HSE06 run on Zr-Au-Al-Ga compound Zr4Au4AlGa3 (P-43m) finished: hole eff. mass (directional harmonic avg.) = 0.472 m₀, modulus of rigidity (Hill average) = 59.28 GPa, Young's modulus (Voigt–Reuss–Hill average) = 154.2 GPa, mixing energy relative to ZrAuGa and ZrAuAl in the F-43m structure = -0.260 meV atom⁻¹, ν_VRH = 0.301, polycrystalline longitudinal sound velocity = 4.709 km/s
N12 run on BeHg3S4 (I-42m) finished: hole eff. mass (directional harmonic avg.) = 0.240 m₀
BEEF-vdW run on Sr2Ca2Bi2S (strontium calcium bismuth sulfide) (I4/mmm) finished: hole eff. mass (directional harmonic avg.) = 0.219 m₀
mBEEF run on lithium orthoniobate (Li3NbO4) (Pmn21) (remark: doubtful) finished: hole eff. mass (directional harmonic avg.) = 3.390 m₀
LDA run on CsRb2Cr3Se6 (cesium rubidium chromium selenide) (Cm) finished: hole eff. mass (directional harmonic avg.) = 1.634 m₀, highest spin magnetic moment among all atomic sites = 3.338 μB
LAK run on Mg2Cd5HgS8 (magnesium cadmium mercury sulfide) (Fmm2) finished: hole eff. mass (directional harmonic avg.) = 0.500 m₀
PBEsol run on BaPtTeO6 (P312) finished: hole eff. mass (directional harmonic avg.) = 3.151 m₀, modulus of rigidity (Hill average) = 39.38 GPa, Young's modulus (Voigt–Reuss–Hill average) = 104.5 GPa, elastic tensor component C11 = 194.4 GPa, elastic tensor component C12 = 106.4 GPa
r2SCAN run on SnSi5N8 (Pm) finished: hole eff. mass (directional harmonic avg.) = 1.220 m₀, mixing energy relative to Si3N4 and Sn3N4 in the P63/m structure = 100.0 meV atom⁻¹